First-principles data

2H-MoSe2, substitutional ruthenium impurity at the molybdenum site (RuMo) by r2SCAN+rVV10 with HSE06 band edges (remark: less sure for a partly filled d or f shell; a charge may not be stable) → (+2/+1) defect level above the top of the valence band 0.16 eV, (+2/+1) defect level below the bottom of the conduction band 1.23 eV